Y3Ir2In4 [P-6], Au substituting for Ir (next to 3 In and 6 Y), 8.33% Au by DFT-HSE06 → density of states within about 0.4 eV of the Fermi energy 0.428 states/eV per atom